{"compound": "Ta6NbCo6", "space_group": "R-3m", "system": "(10-11) surface, 4.2 Å film", "method": "HSE06 hybrid DFT", "net magnetization [μ_B/atom]": 0.41}
{"compound": "Ti2SbS", "space_group": "R3m", "system": "point defect Ge_Sb, 1/16 substitution", "method": "r2SCAN meta-GGA", "lattice parameter a [angstrom]": 3.558, "c [angstrom]": 19.32, "average distance from the dopant site to its 6 nearest neighbors [angstrom]": 2.751, "per-atom volume change ΔV/V0 [%]": -0.593}
{"compound": "ordered PbS0.5Se0.25Te0.25", "space_group": "C2/m", "method": "PET-OMat-S (machine-learned potential)", "lowest optical-branch frequency at the BZ center (negative for an imaginary mode) [1/cm]": 10.06}
{"compound": "silica", "space_group": "Cmc21", "experiment": "SiO2 (alpha quartz, P3121): formation enthalpy = -910.94 kJ/mol", "method": "TM", "remark": "doubtful: it includes the strain energy of another functional's geometry", "E_form [eV per atom]": -2.83}